Simulation summary

Calculations on an ordered monolayer of the thiol C2H6S (R-SH → RS* + ½ H2, R = ethyl) on pristine Cu(100) (3.94 molecules per square nanometre, with 1 in the computational cell) with r2SCAN+rVV10 on rev-vdW-DF2 geometries (remark: not checked against measurements; without the metal adatoms that real thiolates bind) yield an average reaction energy per adsorbate (uncoated surface and gas as reference, negative = favourable) of -1.86 eV.